Calculated properties

PdPtSi2 (space group #26)
functional: DFT-PBE
formation enthalpy: -0.6 eV/atom

PtPdGeSi (space group Pmn21)
functional: DFT (LDA)
remark: doubtful: it includes the strain energy of another functional's geometry
formation enthalpy: -0.6 eV/atom

InAl3Ga2P4As2 (space group #8)
functional: PBE+D3(BJ)
remark: doubtful: it includes the strain energy of another functional's geometry
formation enthalpy: -0.4 eV/atom

ordered In0.75Ga0.25N (space group #12)
functional: DFT-PBEsol
formation enthalpy: 0.1 eV/atom

NiVHfSi2 (space group #119)
functional: RPBE
remark: doubtful: it includes the strain energy of another functional's geometry
formation enthalpy: -0.5 eV/atom

KAgO2 (space group P21/c)
functional: MACE-MPA-0 (machine-learned potential)
formation enthalpy: -0.7 eV/atom

vacancy-ordered double perovskite HfRb2Cl6 (space group #225)
functional: DFT-PBEsol
formation enthalpy: -2.2 eV/atom

chalcopyrite MgSiP2
functional: DFT-PBEsol
formation enthalpy: -0.4 eV/atom

Al3Cu2 (space group #139)
functional: DFT (LDA)
remark: doubtful: it includes the strain energy of another functional's geometry
formation enthalpy: -0.1 eV/atom

CdSiCS (space group #156)
functional: RPBE+D3
remark: doubtful: it includes the strain energy of another functional's geometry
formation enthalpy: 0.0 eV/atom

NbYO4 (space group #14)
functional: SCAN
remark: doubtful: it includes the strain energy of another functional's geometry
formation enthalpy: -3.4 eV/atom

ordered Ge0.4Si0.6 (space group #12)
functional: DFT-PBE
remark: doubtful: it includes the strain energy of another functional's geometry
formation enthalpy: 0.0 eV/atom

Mo2As2O (space group #166)
functional: DFT-PBEsol
formation enthalpy: -0.2 eV/atom

Ge4S2SeTe (space group #6)
functional: r2SCAN+rVV10
formation enthalpy: -0.2 eV/atom

Ni3Co3Fe2 (space group #115)
functional: revPBE
remark: doubtful: it includes the strain energy of another functional's geometry
formation enthalpy: -0.1 eV/atom

ordered TiSi0.5Ge0.5 (space group #51)
functional: DFT (LDA)
formation enthalpy: -0.4 eV/atom